Computed values

## H interstitial near the o-HfO$_{2}$(100)/a-SiO$_{2}$ interface, on the a-SiO$_{2}$ side, 0.8 Å from interface 2, bonds: 1 O at charge +1, 2 Hf at charge -1
HISS results
remark: one site in one model; the H stays a proton, with its electrons on the stack's own atoms; its depth differs with its charge; the same calculation in HSE06 missed its lab check
disproportionation energy U_eff for 2 D^q → D^(q+1) + D^(q−1), q = 0: -3.19 eV